initially clean Si(100)-p(2×2) (asymmetric dimers) with 3.4 HBr/nm² added, recoil ejection of Br from the surface, outermost Br atom with 1 Br-Si bond to the surface, recoil along the outward surface normal, 1.18 nm² cell, 0 K by r2SCAN meta-GGA -> pre-recoil Br–Si bond distance between the kicked species and the surface 2.24 angstrom, net atomic charge from Bader analysis of the Br atom about to be kicked -0.67 e